DFT results

Within PET-OMAD-S+D3(BJ) (machine-learned potential), Sr3Ca3As4Sb2 (space group P-62m) is found to have a volume per atom of 28.3 Å^3/atom.

MnNiSi (space group P63/mmc) was studied in SOGGA11, where its volume per atom equals 12.3 Å^3/atom.